## HfN(100) covered by cubic TaN(100)
r²SCAN+rVV10 results
work of separation: 3.96 J/m²
shortest distance across: 2.15 Å
contact potential: 0.938 eV

## P-3m1 Ti2O(01-11) on C2/m TaAs2(20-1)
r²SCAN+rVV10 results
work of separation: 3.12 J/m²
shortest distance across: 2.49 Å
contact potential: -1.53 eV

## Pm-3m YB6(111) on I-42d AgAlS2(103)
r²SCAN+rVV10 with HSE06 band edges results
remark: this method failed a lab check: a barrier's change between two metals on one substrate
electron barrier: 1.19 eV
hole barrier: 2.01 eV

## BiTaO4(010)/HfS3(001) heterojunction
r²SCAN+rVV10 with HSE06 band edges results
valence offset (film less substrate): 0.715 eV
conduction offset (film less substrate): 2.99 eV